Computed values

Q: What does AFQMC on cohesion (against r2SCAN) give for Ni2In-type Rb2S (P63/mmc)?
A: The AFQMC correction to E_coh is 0.04 eV per atom.

Q: What does r2SCAN give for BaCo12Si6 (R-3m, no. 166) (NM calculation)?
A: The heat of formation is -0.13 eV per atom.

Q: What does PBEsol give for N4TiZr3 (R-3m, no. 166)?
A: The magnetic moment is 0.00 μ_B/atom.

In the lab, V2O5 (Pmmn) shows a formation enthalpy of -1551 kJ/mol (orthorhombic, 298 K).
Task: estimate the r2SCAN+U result for alpha-V2O5 (Pmmn).
Answer: heat of formation -2.29 eV per atom